Simulation summary

Zr-doped wurtzite Al0.75Sc0.25N with Zr on 6.25% of cation sites and charge-compensating vacancies on 2.08% of cation sites, (0001) film at -1% biaxial strain, one quasi-random Al32Sc12Zr3N48 cell, uniform polarization reversal through the layered hexagonal structure / DFT (r2SCAN) (remark: the same calculation in r2SCAN+rVV10 missed its lab check; real films switch at far lower fields) / forward intrinsic coercive field (maximum-slope estimate from the switching path): 24.6 MV/cm / intrinsic Ec from the steepest slope of the path (backward): 24.3 MV/cm
HfO2 on In3GaZn2O8 (both amorphous), O atom (bonded to 3 Hf at 2.00 to 2.22 Å; 2.8 Å from the defect's centre; 1.9 Å into the amorphous HfO2 from the interface) at an O vacancy (charge 0; 0.7 Å into the amorphous In3GaZn2O8 from the interface) in a stack / HSE06 ΔSCF (remark: atoms' shifts narrowly missed their lab check; one small model of the interface) / oxygen 1s binding energy minus its average over the interior of the amorphous HfO2 lacking the defect: 0.28 eV
SiO2 film on the Si(111) substrate, Si atom (bonded to 4 Si at 2.33 to 2.36 Å; 2.6 Å from the defect's centre; 7.9 Å into the Si from the other interface) at interstitial H (charge -1; 8.5 Å into the Si from the interface) in a stack / r2SCAN ΔSCF on HSE06 geometries (remark: atoms' shifts narrowly missed their lab check; one small model of the interface; the frozen core made Si's shifts 12% too large in test molecules) / change in the same atom's Si 2p binding energy on introducing the defect: -0.55 eV
adsorbate-free W(110), one impact of a neutral 25 eV H atom, incident along the normal, on a line that passes 0.87 Å from W at the top and 0.84 Å from W 2.1 Å below the top, slab at 0 K, at the moment of the greatest force on the projectile / r2SCAN+rVV10 on r2SCAN geometries (remark: not checked against measurements; one trajectory, not a mean; leaves out the loss to the electrons, which may be larger) / potential energy with respect to the substrate at rest and the projectile at infinite separation: 20.89 eV
GaP, complex of a vacancy on the Ga sublattice and Mg on the Ga site (VGa–MgGa), charge -2, atom: P with 2 Ga at 2.40 to 2.41 Å, 1 P at 2.42 Å and 1 Mg at 2.69 Å, 1.8 Å from the defect / HSE06 ΔSCF on r2SCAN geometries (remark: such values missed their lab check, which had only other elements; one k-point can split like atoms by about 0.3 eV) / binding-energy shift of the P 2p photoemission peak from its position in the defect-free material: -0.26 eV
gas-phase proton-transfer reaction SiH3N(CH3)2 + HBr → SiH2BrN(CH3)2 + H2 / transition-state theory with Eckart tunneling on r2SCAN-D4//ωB97X-D3(BJ) (remark: the same calculation in ωB97M-V missed its lab check on rates) / log10 of the high-pressure-limit rate constant (cm³ molecule⁻¹ s⁻¹) at 100 °C: -25.6 / log10 of the high-pressure-limit rate constant (cm³ molecule⁻¹ s⁻¹) at 200 °C: -23.0 / log10 of the high-pressure-limit rate constant (cm³ molecule⁻¹ s⁻¹) at 300 °C: -21.3 / log10 of the high-pressure-limit rate constant (cm³ molecule⁻¹ s⁻¹) at 400 °C: -20.1
intact Hf–O bond close to the HfO2/InP(001) interface with In termination, 3.0 Å into the amorphous HfO2 from interface 1, the upper cation-terminated (001) face of InP against HfO2, total charge 0, reaction: Hf-O + H2 → Hf-H + H-O / r2SCAN + transition-state theory with a kT/h prefactor (remark: one path at one site in one model; the bonds that change differ from those named; not checked against measurements) / order of magnitude, log10(k/s⁻¹), of the forward rate with zero-point vibrational energy correction at 125 °C: 6.8 / order of magnitude, log10(k/s⁻¹), of the forward rate with zero-point vibrational energy correction at 400 °C: 9.5 / log10(k_reverse [s⁻¹]) at 125 °C, incl. ZPE: 8.8 / log10(k_reverse [s⁻¹]) at 400 °C, incl. ZPE: 10.7
Al3Cu2 (P-3m1), unsupported nanowire of diameter 0.62 nm with its axis along [10-10], made, 15 atoms per repeat, as Al9Cu6 / RPBE on rescaled r2SCAN geometries (remark: run without spin, though it may be magnetic) / density of states at the Fermi level: 1.05 states/(eV atom)
ZrAl3 (I4/mmm), randomly distributed substitutional Cl on Zr sites, D023 structure, 5.8 per 100 lattice sites, or 23% of the Zr sites, atoms at rest, averaged over directions / LDA + Kubo-Greenwood on PBEsol geometries (remark: many defects may have changed form on relaxing) / residual resistivity ρ0: 180 uOhm cm / residual resistivity per unit defect concentration: 31 μΩ cm per % of sites
interstitial O near the interface of HfO2/SiO2 on Si(001) (model 2), 3.2 Å into the amorphous HfO2 from interface 3, the second interface of SiO2 with HfO2, bonded to 1 Hf + 1 Si at charge -2 / hybrid DFT (HSE06) (remark: one site in one model; the defect moves or rebonds away from this site) / net spin magnetic moment in charge state -2: 0.00 μB / nearest-neighbor distance of the O atom, to Si, charge state -2: 1.596 angstrom / q_IAO(O), charge state -2: -0.90 e
α-cristobalite SiO2 cut along the (101) plane and hydroxylated to 4.9 Q³ Si–OH groups per nm², etch step (*O)SiF3 + HF(g) + H2O(g) → *OH + H2O(g) + SiF4(g) (HF breaking the last Si-O back bond, with H2O as the proton's relay), 1.63 nm² cell / rev-vdW-DF2//r2SCAN+rVV10 (remark: not checked against measurements) / ΔE_ads of the co-adsorbed reactant pair (negative if favorable): -1.29 eV / overall reaction energy (isolated reactants to isolated products): -0.02 eV / E(adsorbed products) − E(separated reactants): -1.05 eV / energy required to desorb both gaseous products: 1.03 eV
HfSiO4 (I41/amd), complex of a Si-on-Hf antisite and F on the O site (SiHf–FO), charge 0, spin 1/2, about C1 symmetry, nucleus: F with 1 Si at 1.62 Å and 1 Hf at 2.43 Å, part of the defect, 2.78 Å from the atom with the most spin / PBEsol on HSE06 geometries (remark: in a test radical the isotropic part was over 25% off the all-electron value) / Fermi contact hyperfine constant for ¹⁹F: 241 MHz / axial component b of the fluorine-19 hyperfine interaction (A∥ = a_iso + 2b): 19.6 MHz